{"compound": "2H-TaSe2", "space_group": "#194", "system": "scandium-for-tantalum substitution, 1-in-8 replacement", "method": "r2SCAN+D3(BJ)", "substitutional energy [eV]": -1.25}
{"compound": "YScPd", "space_group": "Pnma", "system": "Au substituting for Pd, 1 in 8", "method": "WC", "remark": "doubtful: it includes the strain energy of another functional's geometry", "substitutional energy [eV]": -0.10}